r2SCAN run on anatase-type SnO2 (I41/amd), +2.4% biaxial strain in the (001) plane finished: directional harmonic mean hole mass ⟨1/mh*⟩⁻¹ = 2.616 mₑ, E_strained − E_unstrained = 12.29 meV atom⁻¹, average in-plane normal stress (+ tensile, − compressive) = 5.870 GPa
r2SCAN run on trigonal Cu2AuIn2 (P3m1) finished: D(E) averaged from about 0.2 eV below to about 0.2 eV above EF = 0.244 states/eV per atom
r2SCAN+D4 run on CsLuC2O6 (C2/c), +2% uniaxial strain along [100], other dimensions held finished: calculated lowest direct band-gap energy E_dir = 5.235 eV
PBEsol run on tetragonal WIrO4 (P-421m) finished: D(E) averaged from about 0.4 eV below to about 0.4 eV above EF = 0.458 states/eV per atom